Sc₅AgIn₆ (space group Immm, No. 71) / r2SCAN / K_0 71 GPa
Pb₂PdCl₆ (space group P2₁/c, No. 14) / r²SCAN+rVV10 / mean net atomic charge of Pb from Bader analysis 1.37 e / mean net atomic charge of Pd from Bader analysis 0.69 e / mean net atomic charge of Cl from Bader analysis -0.57 e
RbLaCo2Cl8 (space group R-3) / HSE06 / computed band gap 4.4 eV
LaIrPtAl₂ (space group P4/nmm, No. 129) / r2SCAN / shortest Ir–Al bond length 2.48 Å / shortest Pt–Al bond length 2.54 Å / shortest La–Ir bond length 3.25 Å
LaAs2 (space group I41/amd) / r2SCAN / imaginary dielectric function ε_2 (interband only) at 3 eV 12 / imaginary dielectric function ε_2 (interband only) at 5 eV 9.4
Y₂CS (space group P6₃/mmc, No. 194) / r2SCAN / electron density-of-states effective mass 0.85 m_e / N_C (300 K) 2e+19 cm^-3 / energy separation between the two lowest conduction bands 0.50 eV / hole effective mass 0.57 m_e / density of states effective mass of holes 0.86 m_e / effective density of states in the valence band at room temperature 2e+19 cm^-3
NaMnCrCl6 (space group P-31c) / r²SCAN+U shifted to the HSE06 gap / n(E ⊥ c) at 589 nm 1.87 / refractive index n_c at 589 nm 1.84
CsSb₄O₆Cl (space group P6/mmm, No. 191) / r²SCAN+rVV10 shifted to the HSE06 gap / direct absorption onset at α = 1 μm⁻¹ 4.27 eV / computed absorption onset relative to the band gap 0.34 eV / direct absorption onset at α = 10 μm⁻¹ 4.33 eV / linear absorption coefficient (direct transitions, 589 nm) 0.00 per μm / limiting efficiency of a 0.5-micrometre-thick solar cell based on the direct absorption spectrum 0.0 %